(001)-oriented monoclinic Cs2PuO2Cl4 surface in C2/m, 5.9 Å thin film
functional: DFT-r2SCAN
net magnetization: 0.22 μB/atom

(101)-oriented tetragonal CaCoSb2 surface in P4/nmm, 7.8 Å thin film
functional: DFT-PBEsol
net magnetization: 0.00 μB/atom

PrAsO4 in I41/a
functional: DFT-r2SCAN
net magnetization: 0.33 μB/atom

NbMnRuIr in F-43m
functional: DFT-HSE06
net magnetization: 1.24 μB/atom

VSiO3, film, in (001) orientation,, roughly 10 angstroms thick, using the ordered phase's crystallographic axes
functional: DFT-HSE06
remark: not the ground state
net magnetization: 0.50 μB/atom

triclinic NiCO5 in P1
functional: TASK
remark: doubtful: the run may have ended in a false, metastable or unconverged electronic or spin state
net magnetization: 0.29 μB/atom

tetragonal CaFe2Si2 in I4/mmm
functional: rMS-RPBEl
net magnetization: 0.70 μB/atom

(101)-oriented tetragonal ScMn2Ga4 surface in I4/mmm, 7.9 Å thin film
functional: DFT-r2SCAN
net magnetization: 1.03 μB/atom